Calculated properties

amorphous multicomponent oxide with In, Ga and Zn cations in a mole ratio of 2:1:2, In atom (bonded to 6 O at 2.09 to 2.46 Å), pristine, quenched model 2; r2SCAN with semicore states (remark: such values missed their lab check, which had only other elements; a learned potential made the glass); quadrupole coupling constant C_Q of ¹¹⁵In 283 MHz
amorphous In-Ga oxide (In:Ga = 1:1), In atom (bonded to 7 O at 2.19 to 2.37 Å), defect-free, quenched sample 4; LAK on r2SCAN geometries (remark: such values missed their lab check, which had only other elements; a learned potential made the glass); quadrupole coupling constant C_Q of ¹¹⁵In 107 MHz
a-InGaZnO₄ (low density, 5.53 g/cc), In atom (with a share of the trapped electrons; neighbours O at 2.14, 2.21, 2.22 and 2.56 Å; nearest metal Ga at 2.65 Å; 1.84 Å from the defect) at an O vacancy (charge 0; the missing O was bonded to 2 In and 1 Ga; nearest metals Ga at 1.8 Å, In at 1.8 Å, In at 2.7 Å, Ga at 2.9 Å and Zn at 3.3 Å); r2SCAN (remark: such values missed their lab check, which had only other elements; a learned potential made the glass); quadrupole coupling constant C_Q of ¹¹⁵In -392 MHz; quadrupolar asymmetry parameter ηQ 0.35
amorphous In-Ga-Zn oxide (In:Ga:Zn = 1:1:4), In atom (bonded to 6 O; to 5 O without the defect; 2.79 Å from the defect) at interstitial H (charge -1; as a hydroxyl; nearest metals Zn at 2.3 Å, In at 2.6 Å, Ga at 2.7 Å, In at 2.8 Å and Ga at 2.8 Å); LAK on r2SCAN geometries (remark: such values missed their lab check, which had only other elements; a learned potential made the glass; it may ionize in a larger cell; metals trap two of the electrons, and in HSE06 such forms are almost never as stable as charge +1); quadrupole coupling constant C_Q of ¹¹⁵In -290 MHz
amorphous In-Ga-Zn oxide (In:Ga:Zn = 10:1:1), In atom (bonded to 5 O at 2.08 to 2.19 Å), defect-free, quenched sample 1; LAK on r2SCAN geometries (remark: such values missed their lab check, which had only other elements; a learned potential made the glass); quadrupole coupling constant C_Q of ¹¹⁵In 175 MHz
amorphous In-Ga mixed oxide with a molar In-to-Ga ratio of 2:1, In atom (bonded to 5 O; 2.91 Å from the defect) at interstitial H (charge -1; as a hydroxyl; nearest metals In at 2.5 Å, Ga at 2.5 Å, In at 2.6 Å, In at 2.6 Å and In at 2.9 Å); r2SCAN (remark: such values missed their lab check, which had only other elements; a learned potential made the glass; it may ionize in a larger cell; metals trap two of the electrons, and in HSE06 such forms are almost never as stable as charge +1; includes a lasting rearrangement of the glass); quadrupole coupling constant C_Q of ¹¹⁵In 256 MHz; quadrupolar asymmetry parameter ηQ 0.39
amorphous multicomponent oxide with In, Ga and Zn cations in a mole ratio of 5:1:6, In atom (bonded to 6 O; to 5 O without the defect; 3.35 Å from the defect) at an O vacancy (charge +2; the missing O was bonded to 2 In and 1 Zn; nearest metals Zn at 2.1 Å, In at 2.4 Å, In at 2.4 Å, Zn at 3.0 Å and In at 3.3 Å); r2SCAN (remark: such values missed their lab check, which had only other elements; a learned potential made the glass; includes a lasting rearrangement of the glass); quadrupole coupling constant C_Q of ¹¹⁵In 62 MHz; quadrupolar asymmetry parameter ηQ 0.33
amorphous In-Ga-Zn oxide (In:Ga:Zn = 1:4:1), In atom (bonded to 5 O and 1 H; to 6 O without the defect; 1.99 Å from the defect) at interstitial H (charge -1; as H on metal; nearest metals In at 1.9 Å, In at 2.0 Å, Zn at 2.8 Å, In at 2.9 Å and Ga at 3.2 Å); LAK on r2SCAN geometries (remark: such values missed their lab check, which had only other elements; a learned potential made the glass; usually not the lowest form at this charge); quadrupole coupling constant C_Q of ¹¹⁵In 172 MHz
amorphous In-Ga mixed oxide with a molar In-to-Ga ratio of 3:1, In atom (bonded to 5 O; 3.00 Å from the defect) at an O vacancy holding one H (charge -1; as H on metal; the missing O was bonded to 1 In and 2 Ga; nearest metals Ga at 1.7 Å, Ga at 1.9 Å, In at 2.0 Å, In at 3.2 Å and Ga at 3.2 Å); HSE06 on r2SCAN geometries (remark: such values missed their lab check, which had only other elements; a learned potential made the glass; it may ionize in a larger cell; metals trap two of the electrons, and in HSE06 such forms are almost never as stable as charge +1); quadrupole coupling constant C_Q of ¹¹⁵In -185 MHz
amorphous multicomponent oxide with In, Ga and Zn cations in a mole ratio of 3:2:1, In atom (bonded to 6 O at 2.12 to 2.28 Å), pristine, quenched model 2; LAK on r2SCAN geometries (remark: such values missed their lab check, which had only other elements; a learned potential made the glass; the sign means little, as η is near 1); quadrupole coupling constant C_Q of ¹¹⁵In 138 MHz
amorphous multicomponent oxide with In, Ga and Zn cations in a mole ratio of 3:1:2, In atom (bonded to 6 O; 3.95 Å from the defect) at interstitial H (charge -1; as a hydroxyl; nearest metals Ga at 2.3 Å, In at 2.7 Å, In at 2.7 Å, Zn at 3.1 Å and In at 3.2 Å); HSE06 on r2SCAN geometries (remark: such values missed their lab check, which had only other elements; a learned potential made the glass; metals trap two of the electrons, and in HSE06 such forms are almost never as stable as charge +1; includes a lasting rearrangement of the glass); quadrupole coupling constant C_Q of ¹¹⁵In -265 MHz
amorphous In-Zn mixed oxide with a molar In-to-Zn ratio of 5:1, In atom (bonded to 4 O; to 6 O without the defect; 2.79 Å from the defect) at an O vacancy holding one H (charge +1; as H on metal; the missing O was bonded to 3 In and 1 Zn; nearest metals In at 2.0 Å, Zn at 2.5 Å, In at 2.6 Å, In at 2.8 Å and In at 3.0 Å); r2SCAN (remark: such values missed their lab check, which had only other elements; a learned potential made the glass); quadrupole coupling constant C_Q of ¹¹⁵In 360 MHz; quadrupolar asymmetry parameter ηQ 0.77